Relaxed structures from a DFT study of OH adsorbed on hydroxylated monoclinic ZrO2(-111), with 2.3 terminal OH, 2.3 bridging OH and 2.3 H2O per nm²

They can include metastable forms and reference structures, such as a clean host or a free molecule. Learned potentials proposed many of the starting structures, and made any amorphous part.

A slab (H25O85Zr36, net moment 1 μB), relaxed in r2SCAN+rVV10 with the first 54 atoms held:
146
Lattice="11.9703 0 0 -4.9808 11.1149 0 0 0 28" pbc="T T F"
H 5.86 0.413 5.001
H 0.212 4.119 5
H 6.529 7.819 5
H 2.756 1.686 5.136
H 9.077 5.382 5.142
H 3.428 9.094 5.138
O 3.111 2.58 5.241
H 2.304 3.185 5.204
O -2.541 6.278 5.242
H 8.622 6.88 5.203
O 3.781 9.988 5.242
H 2.974 10.592 5.203
O 6.649 0.411 5.551
O 0.999 4.117 5.552
O 7.317 7.815 5.551
H 7.423 2.475 5.791
H 1.771 6.178 5.792
H -3.879 9.885 5.791
O 7.936 3.178 6.227
O 2.284 6.881 6.227
O -3.366 10.587 6.227
O 10.723 0.509 6.805
O 5.073 4.215 6.805
O -0.578 7.92 6.805
O 4.259 0.51 6.94
O -1.391 4.214 6.941
O 4.928 7.92 6.941
Zr 3.949 6.026 7.35
Zr -1.702 9.731 7.35
Zr 9.599 2.321 7.351
Zr 3.822 2.596 7.441
Zr -1.828 6.301 7.441
Zr 4.492 10.006 7.441
O 8.315 0.715 7.514
O 2.665 4.42 7.515
O -2.986 8.125 7.513
Zr 6.312 0.16 7.612
O 1.773 2 7.566
Zr 0.662 3.865 7.612
O 8.094 5.705 7.568
Zr 6.982 7.569 7.612
O 2.442 9.41 7.565
Zr 0.514 0.441 7.912
Zr 6.833 4.146 7.912
Zr 1.183 7.851 7.912
O 5.869 2.146 8.228
O 0.219 5.851 8.228
O 6.539 9.556 8.228
O -0.573 2.288 8.497
O 5.747 5.994 8.497
O 0.096 9.698 8.497
O 8.567 3.174 8.825
O 2.917 6.88 8.825
O -2.733 10.584 8.825
O 3.775 2.901 9.487
O -1.868 6.617 9.495
O 4.445 10.312 9.484
O 6.677 0.198 9.87
O 1.03 3.913 9.876
O 7.343 7.609 9.892
O 0.216 0.336 10.045
O 6.537 4.048 10.054
O 0.891 7.743 10.051
Zr 5.529 2.038 10.385
Zr -0.134 5.748 10.387
Zr 6.189 9.456 10.396
O 4.247 0.452 10.628
O -1.409 4.164 10.597
O 4.919 7.862 10.645
Zr -0.259 2.352 10.654
Zr 6.055 6.061 10.723
Zr 0.411 9.755 10.659
Zr 8.584 3.574 10.84
Zr 2.955 7.274 10.85
Zr -2.711 10.966 10.838
O 9.751 1.742 10.877
O 4.082 5.439 10.871
O -1.556 9.134 10.864
Zr 8.471 0.157 11.061
Zr 2.822 3.844 11.065
Zr -2.838 7.557 11.08
O 1.787 1.858 11.428
O 8.103 5.58 11.44
O 2.461 9.276 11.433
O 7.31 2.012 11.592
O 1.665 5.714 11.612
O -3.99 9.412 11.603
O 4.559 2.959 11.969
O -1.089 6.631 12.01
O 5.206 10.361 11.972
O -0.2 2.848 12.668
O 0.435 10.144 12.686
O 6.054 6.396 12.771
O 8.928 3.641 12.987
O -2.362 11.019 12.985
O 3.31 7.364 13.052
O 8.118 0.091 13.202
O 2.472 3.741 13.225
O -3.177 7.479 13.228
Zr 1.509 1.755 13.561
Zr 7.812 5.469 13.582
Zr 2.193 9.189 13.566
O 0.203 0.237 13.672
Zr 2.03 5.76 13.784
O 0.913 7.614 13.829
Zr -3.617 9.472 13.846
Zr 7.679 2.048 13.856
O 6.563 3.858 13.892
O 5.677 1.431 13.98
Zr 4.532 3.217 14
Zr -1.119 7.023 14.027
Zr 5.193 10.789 14.003
O 6.376 8.953 14.12
Zr -1.263 3.611 14.157
O 0.107 5.199 14.208
Zr -0.612 10.963 14.174
Zr 5.059 7.412 14.386
O 9.726 1.741 14.523
O 4.104 5.321 14.457
O -1.552 9.045 14.516
O 3.261 1.665 14.676
O -2.357 5.407 14.684
O 3.923 9.255 14.675
O 6.838 6.391 15.215
O 0.358 2.607 15.276
O 1.052 10.076 15.295
H 1.572 10.764 15.744
H 0.911 3.17 15.831
O -3.661 10.073 15.838
O 7.354 1.812 15.924
O 2.362 5.787 15.858
H 7.049 6.522 16.14
H 11.14 0.85 16.188
O 5.173 3.261 16.227
H 3.138 6.29 16.244
H 0.062 8.144 16.206
H 6.879 10.586 16.203
O 5.96 11.016 16.162
H 6.03 2.734 16.274
H 0.487 6.668 16.32
O -0.298 7.242 16.25
H 5.398 4.177 16.436
O 4.52 7.215 16.381
H 8.144 1.807 16.471
H -3.009 9.726 16.451
H 4.267 8.069 16.746

A slab (H25O85Zr36, net moment 1 μB), relaxed in r2SCAN+rVV10 with the first 54 atoms held:
146
Lattice="11.9703 0 0 -4.9808 11.1149 0 0 0 28" pbc="T T F"
H 5.86 0.413 5.001
H 0.212 4.119 5
H 6.529 7.819 5
H 2.756 1.686 5.136
H 9.077 5.382 5.142
H 3.428 9.094 5.138
O 3.111 2.58 5.241
H 2.304 3.185 5.204
O -2.541 6.278 5.242
H 8.622 6.88 5.203
O 3.781 9.988 5.242
H 2.974 10.592 5.203
O 6.649 0.411 5.551
O 0.999 4.117 5.552
O 7.317 7.815 5.551
H 7.423 2.475 5.791
H 1.771 6.178 5.792
H -3.879 9.885 5.791
O 7.936 3.178 6.227
O 2.284 6.881 6.227
O -3.366 10.587 6.227
O 10.723 0.509 6.805
O 5.073 4.215 6.805
O -0.578 7.92 6.805
O 4.259 0.51 6.94
O -1.391 4.214 6.941
O 4.928 7.92 6.941
Zr 3.949 6.026 7.35
Zr -1.702 9.731 7.35
Zr 9.599 2.321 7.351
Zr 3.822 2.596 7.441
Zr -1.828 6.301 7.441
Zr 4.492 10.006 7.441
O 8.315 0.715 7.514
O 2.665 4.42 7.515
O -2.986 8.125 7.513
Zr 6.312 0.16 7.612
O 1.773 2 7.566
Zr 0.662 3.865 7.612
O 8.094 5.705 7.568
Zr 6.982 7.569 7.612
O 2.442 9.41 7.565
Zr 0.514 0.441 7.912
Zr 6.833 4.146 7.912
Zr 1.183 7.851 7.912
O 5.869 2.146 8.228
O 0.219 5.851 8.228
O 6.539 9.556 8.228
O -0.573 2.288 8.497
O 5.747 5.994 8.497
O 0.096 9.698 8.497
O 8.567 3.174 8.825
O 2.917 6.88 8.825
O -2.733 10.584 8.825
O 3.775 2.902 9.484
O -1.875 6.606 9.487
O 4.452 10.322 9.495
O 6.673 0.2 9.892
O 1.026 3.903 9.87
O 7.35 7.618 9.876
O 6.536 4.041 10.045
O 0.222 0.334 10.051
O 0.887 7.753 10.054
Zr 5.519 2.046 10.396
Zr -0.122 5.743 10.385
Zr 6.186 9.453 10.387
O 4.249 0.452 10.645
O -1.403 4.157 10.628
O 4.911 7.869 10.598
Zr -0.258 2.345 10.659
Zr 6.061 6.057 10.654
Zr 0.404 9.766 10.722
Zr 8.59 3.556 10.838
Zr 2.934 7.279 10.84
Zr -2.695 10.979 10.85
O 9.745 1.725 10.864
O 4.1 5.447 10.877
O -1.569 9.144 10.872
Zr 8.462 0.147 11.08
Zr 2.821 3.862 11.061
Zr -2.829 7.549 11.065
O 1.791 1.866 11.434
O 8.106 5.563 11.428
O 2.453 9.286 11.44
O 7.31 2.002 11.603
O 1.66 5.717 11.592
O -3.986 9.42 11.613
O 4.537 2.952 11.973
O -1.091 6.663 11.969
O 5.232 10.337 12.01
O -0.234 2.734 12.686
O 6.12 6.552 12.669
O 0.403 10.1 12.771
O 8.938 3.609 12.986
O 3.278 7.347 12.987
O -2.341 11.07 13.053
O 8.123 0.07 13.228
O 2.468 3.796 13.202
O -3.179 7.446 13.225
Zr 1.523 1.779 13.566
Zr 7.829 5.461 13.561
Zr 2.161 9.174 13.581
O 6.524 3.942 13.676
O 0.243 0.205 13.83
Zr 7.684 2.061 13.847
Zr -3.621 9.466 13.785
Zr 2.028 5.753 13.856
O 0.912 7.563 13.89
Zr 4.523 3.38 14.003
O 0.027 5.137 13.982
Zr -1.118 6.922 13.999
Zr 5.2 10.728 14.027
O 5.706 1.543 14.119
Zr -1.281 3.553 14.174
Zr 5.057 7.316 14.157
O 6.426 8.904 14.208
Zr 4.389 0.002 14.385
O 9.749 1.636 14.516
O 4.075 5.447 14.523
O -1.547 9.027 14.456
O 3.253 1.846 14.675
O -2.389 5.371 14.677
O 3.962 9.112 14.684
O 1.186 10.094 15.216
O 0.382 2.666 15.295
O 6.677 6.312 15.276
H 0.903 3.353 15.745
O 7.634 2.643 15.844
H 7.23 6.877 15.83
O 1.704 5.522 15.924
O -3.289 9.488 15.858
H 1.408 10.235 16.137
H 11.359 0.735 16.206
H 6.205 3.17 16.207
O 5.291 3.606 16.163
H 5.495 4.554 16.188
O -0.477 6.975 16.226
H -2.514 9.993 16.244
H 0.379 6.449 16.274
H 6.804 10.375 16.322
O 6.019 10.947 16.251
H -0.252 7.893 16.426
O -1.134 10.919 16.379
H 8.29 2.302 16.455
H 2.494 5.519 16.472
H 3.594 0.658 16.746
